Calculated properties

r2SCAN+SOC predicts that CrMoFe in Cmmm (remark: doubtful) has a net magnetization of 0.62 Bohr magnetons per atom.

r2SCAN+rVV10 predicts that a NiGeO₃(0001) slab in R3̄, no. 148 (9.1 Å thick film) has a net magnetization of 0.40 Bohr magnetons per atom.

HSE06 hybrid DFT gives BaCo₂O₃ in P2/m, no. 10 a net magnetization of 0.33 Bohr magnetons per atom.

r2SCAN meta-GGA gives a Eu₂CN₂Cl₂(100) slab in C2/m, no. 12 (9.4 Å thick film) a net magnetization of 2.00 Bohr magnetons per atom.

DFT (PBEsol) predicts that a Hf₃VAl₂C₂(112̄0) slab in P3m1, no. 156 (7.9 Å thick film) has a net magnetization of 0.07 Bohr magnetons per atom.

r2SCAN meta-GGA predicts that the (100) surface of HfMoO4 in Cmmm (6.7 Å film) has a net magnetization of 0.33 Bohr magnetons per atom.

DFT (PBEsol) gives an ordered Zr₀.₂Ti₀.₈Fe(110) slab in P4/mmm, no. 123 (4.2 Å thick film) a net magnetization of 0.26 Bohr magnetons per atom.

HSE12 predicts that the (10-11) surface of Fe3Ga2 in R-3m (10.1 Å film) has a net magnetization of 1.69 Bohr magnetons per atom.

r2SCAN meta-GGA predicts that the (110) surface of Mn2CoSb in F-43m (4.2 Å film) has a net magnetization of 2.38 Bohr magnetons per atom.

DFT (PBEsol) predicts that a Fe₂PtPdNi₂(101) slab in P4/mmm, no. 123 (5.1 Å thick film) has a net magnetization of 1.35 Bohr magnetons per atom.

WC gives the (100) surface of paramontroseite VO2 in Pnma (18.5 Å film) a net magnetization of 0.33 Bohr magnetons per atom.

r2SCAN+D3(BJ)-ATM predicts that VNbO₄ in C2/c, no. 15 has a net magnetization of 0.33 Bohr magnetons per atom.